[SevenNet-l3i5+D3(BJ) (machine-learned potential)] ScGa3O6 [Cm], neutral Ga-site vacancy (site 1 of 3), 30-atom cell, μi = μi(pure element): defect formation energy = 8.37 eV
[GGA-PBEsol] WRe3B8 [Cm], neutral Re-site vacancy (site 2 of 2), cell size N_atoms = 24: mean outward shift of the defect site's first shell of neighbours = 0.005 Å, largest shift of a host atom = 0.048 Å